First-principles data

monoclinic InSbTe3 (P2_1/m, #11) by r²SCAN+rVV10 → field gradient Vzz (In) 1.92 ×10²¹ V/m², field gradient's asymmetry (In) 0.85, quadrupole coupling size (In) 35.8 MHz, highest NQR line (In) 5.59 MHz, field gradient Vzz (Sb) -2.65 ×10²¹ V/m², field gradient's asymmetry (Sb) 0.59
monoclinic YScAu6 (C2/m, #12) by r²SCAN → field gradient Vzz (Y) 2.28 ×10²¹ V/m², field gradient's asymmetry (Y) 0.48, field gradient Vzz (Sc) -0.62 ×10²¹ V/m², field gradient's asymmetry (Sc) 0.26, quadrupole coupling size (Sc) 3.32 MHz, highest NQR line (Sc) 0.707 MHz
orthorhombic Sr2CuZn5 (Cmcm, #63) by r²SCAN → field gradient Vzz (Cu) 5.32 ×10²¹ V/m², field gradient's asymmetry (Cu) 0.63, quadrupole coupling size (Cu) 28.3 MHz, highest NQR line (Cu) 15.0 MHz
Mg3GaSn2 (C2/c) by r²SCAN → field gradient Vzz (Ga) 4.22 ×10²¹ V/m², field gradient's asymmetry (Ga) 0.17, quadrupole coupling size (Ga) 17.4 MHz, highest NQR line (Ga) 8.76 MHz, field gradient Vzz (Sn) 13.2 ×10²¹ V/m², field gradient's asymmetry (Sn) 0.28
tetragonal Ba2MgPt4Ga3 (P-4m2, #115) by r²SCAN → field gradient Vzz (Ba) -2.26 ×10²¹ V/m², field gradient's asymmetry (Ba) 0.25, quadrupole coupling size (Ba) 12.9 MHz, highest NQR line (Ba) 6.52 MHz, field gradient Vzz (Mg) 0.85 ×10²¹ V/m², field gradient's asymmetry (Mg) 0.00
hexagonal La3RhIrPdSn3 (P-6, #174) by r²SCAN → field gradient Vzz (Pd) 18.5 ×10²¹ V/m², field gradient's asymmetry (Pd) 0.00, quadrupole coupling size (Pd) 295 MHz, highest NQR line (Pd) 88.4 MHz, field gradient Vzz (Sn) 10.1 ×10²¹ V/m², field gradient's asymmetry (Sn) 0.98
RbBi(SO4)2 (R-3) by r²SCAN → field gradient Vzz (Rb) 3.18 ×10²¹ V/m², field gradient's asymmetry (Rb) 0.00, quadrupole coupling size (Rb) 10.3 MHz, highest NQR line (Rb) 5.13 MHz, field gradient Vzz (Bi) -2.97 ×10²¹ V/m², field gradient's asymmetry (Bi) 0.00
monoclinic C10H8I2N2Zn (C2/c, #15) by r²SCAN+rVV10 → field gradient Vzz (N) -6.30 ×10²¹ V/m², field gradient's asymmetry (N) 0.02, quadrupole coupling size (N) 3.11 MHz, highest NQR line (N) 2.35 MHz, field gradient Vzz (Zn) -3.57 ×10²¹ V/m², field gradient's asymmetry (Zn) 0.58
cubic TaAl7 (Fm-3m, #225) by r²SCAN → field gradient Vzz (Ta) 0.00 ×10²¹ V/m²
FeCoIr6 (P4/mmm) by r²SCAN → field gradient Vzz (Fe) -0.69 ×10²¹ V/m², field gradient's asymmetry (Fe) 0.00, field gradient Vzz (Co) -1.98 ×10²¹ V/m², field gradient's asymmetry (Co) 0.00, quadrupole coupling size (Co) 20.1 MHz, highest NQR line (Co) 4.31 MHz
La2RhAgBi4 (P-4m2) by r²SCAN+rVV10 → field gradient Vzz (La) -2.74 ×10²¹ V/m², field gradient's asymmetry (La) 0.85, quadrupole coupling size (La) 13.7 MHz, highest NQR line (La) 2.70 MHz, field gradient Vzz (Rh) 4.01 ×10²¹ V/m², field gradient's asymmetry (Rh) 0.00
orthorhombic BaGa2Si2 (Pnma, #62) by r²SCAN → field gradient Vzz (Ba) -1.42 ×10²¹ V/m², field gradient's asymmetry (Ba) 0.78, quadrupole coupling size (Ba) 8.13 MHz, highest NQR line (Ba) 4.45 MHz
trigonal ZrTi3In2N2 (P3m1, #156) by r²SCAN → field gradient Vzz (Zr) 3.27 ×10²¹ V/m², field gradient's asymmetry (Zr) 0.00, quadrupole coupling size (Zr) 13.9 MHz, highest NQR line (Zr) 4.18 MHz
tetragonal V5W4Fe (P4/mmm, #123) by r²SCAN → field gradient Vzz (Fe) -2.96 ×10²¹ V/m², field gradient's asymmetry (Fe) 0.00
tetragonal K3Zn2MnF9 (P4/mmm, #123) by r²SCAN+U → field gradient Vzz (Zn) -1.70 ×10²¹ V/m², field gradient's asymmetry (Zn) 0.00, quadrupole coupling size (Zn) 5.01 MHz, highest NQR line (Zn) 1.50 MHz, field gradient Vzz (Mn) 2.91 ×10²¹ V/m², field gradient's asymmetry (Mn) 0.00
tetragonal LaCo4Si4 (I4/m, #87) by r²SCAN → field gradient Vzz (La) 10.6 ×10²¹ V/m², field gradient's asymmetry (La) 0.13, quadrupole coupling size (La) 53.0 MHz, highest NQR line (La) 11.3 MHz, field gradient Vzz (Co) -5.17 ×10²¹ V/m², field gradient's asymmetry (Co) 0.73